First-principles data

Within PET-OMat-S (machine-learned potential), Fe_Co[0] in CsCl-type CoFe (32-atom simulation cell, Co-rich chemical potentials) is found to have a formation energy of 0.11 eV.
Within DFT (PBE), a neutral O interstitial in SnSi3C4 (space group R3m) (32-atom cell, from the pure elements) is found to have a formation energy of 0.27 eV.